Computed values

1. Rb3Mn2GeCl9 (P-3m1): r²SCAN+U+rVV10 electron effective mass in the ab plane 0.51 m0, electron effective mass along the c axis 0.98 m0
2. Mg₃(PO₄)₂·8H₂O (C2/c, #15): r²SCAN+rVV10 electron effective mass perpendicular to the bc plane 0.54 m0, electron effective mass along the c axis 0.55 m0, electron effective mass along the b axis 0.56 m0
3. Ac2 Cs3 Np1 Se6 (C2/m, #12): r²SCAN+rVV10 electron effective mass at 5° from the a axis 0.50 m0, electron effective mass along the b axis 0.52 m0, electron effective mass along a direction 5° from the reciprocal axis c* 0.61 m0
4. Cu2 Hg1 S2 Se2 Si1 (C2, #5): DFT-r2SCAN electron effective mass along a direction 3° from the reciprocal axis c* 0.13 m0, electron effective mass along the b axis 0.13 m0, electron effective mass at 3° from the a axis 0.17 m0
5. Al2 B28 Mg1 (P1, #1): DFT-r2SCAN electron effective mass along an axis tilted 20 degrees from [11̄0] 0.59 m0, electron effective mass along a direction 15° from [001] 0.85 m0, effective mass of conduction electrons along a direction inclined 17° to the reciprocal lattice vector a* 2.0 m0
6. Bi4 O9 Zn1 (P2/c, #13): DFT-r2SCAN effective mass of conduction electrons along a direction inclined 13° to the reciprocal lattice vector a* 0.78 m0, electron effective mass along the b axis 1.5 m0, electron effective mass along a direction 13° from [001] 4.1 m0
7. Rb2Be2Si2O7 (Pnn2): DFT-r2SCAN electron effective mass along the b axis 0.46 m0, electron effective mass along the c axis 0.53 m0, electron effective mass along the a axis 0.54 m0
8. Br6 Pb1 Tl1 V1 (P312, #149): r²SCAN+U+rVV10 electron effective mass in the ab plane 8.1 m0, electron effective mass along the c axis 3.0 m0
9. Ca1 Mo1 O5 Si1 (C2/c, #15): r²SCAN+U electron effective mass along a direction 2° from [001] 0.75 m0, effective mass of conduction electrons along a direction inclined 2° to the reciprocal lattice vector a* 5.6 m0
10. S8 V4 Zr1 (P6₃/mmc, #194): DFT-r2SCAN electron effective mass in the ab plane 3.3 m0, electron effective mass along the c axis 3.4 m0
11. Li4InSbO6 (C2): DFT-r2SCAN electron effective mass along the b axis 0.44 m0, effective mass of conduction electrons along a direction inclined 5° to the reciprocal lattice vector a* 0.45 m0, electron effective mass along a direction 5° from [001] 0.52 m0
12. Ba1 Co2 O8 P2 (R3̄, #148): r²SCAN+U electron effective mass in the ab plane 4.5 m0
13. Cs2 F5 O1 Ru1 Tl1 (I4mm, #107): DFT-r2SCAN electron effective mass along the c axis 19 m0
14. As3 La1 Mg3 (R3̄, #148): r²SCAN+rVV10 electron effective mass in the ab plane 0.40 m0, electron effective mass along the c axis 3.9 m0
15. Br6 Cd1 Rb1 Sb1 (P312, #149): r²SCAN+rVV10 electron effective mass in the ab plane 1.2 m0, electron effective mass along the c axis 0.96 m0
16. scheelite dysprosium vanadate: DFT-r2SCAN electron effective mass in the ab plane 2.3 m0, electron effective mass along the c axis 15 m0
17. cesium tetrachlorogallate (Pnma, #62): r²SCAN+rVV10 electron effective mass along the b axis 0.48 m0, electron effective mass along the c axis 0.68 m0, electron effective mass along the a axis 0.90 m0
18. Sr2CaSe3 (Immm): r²SCAN+rVV10 electron effective mass along the a axis 0.39 m0, electron effective mass along the c axis 0.40 m0, electron effective mass along the b axis 0.41 m0
19. C₄H₈AgBF₄S₂ (P1̄, #2): r²SCAN+rVV10 electron effective mass at 5° from the a axis 1.4 m0, effective electron mass at 11° to the b* axis 6.0 m0, electron effective mass along a direction 14° from [001] 18 m0
20. BaB12H12 (P31c): DFT-r2SCAN electron effective mass in the ab plane 1.1 m0, electron effective mass along the c axis 0.92 m0
21. Br1 Cs6 F5 (C2/m, #12): r²SCAN+rVV10 electron effective mass along an axis tilted 11 degrees from [101̄] 0.41 m0, electron effective mass along the b axis 0.42 m0, electron effective mass along an axis tilted 10 degrees from [101] 0.43 m0
22. BaLaAgSe3 (Pnma): r²SCAN+rVV10 electron effective mass along the b axis 0.58 m0, electron effective mass along the a axis 1.3 m0, electron effective mass along the c axis 2.2 m0
23. C₁₈H₂₆Lu₂N₂O₂₀ (P1̄, #2): r²SCAN+rVV10 [11̄0]-direction electron mass 3.1 m0, electron effective mass along an axis tilted 26 degrees from [110] 6.0 m0
24. O13 P4 Sb2 (C2/c, #15): r²SCAN+rVV10 electron effective mass along a direction 2° from [001] 0.88 m0, electron effective mass along the b axis 1.7 m0, effective mass of conduction electrons along a direction inclined 2° to the reciprocal lattice vector a* 13 m0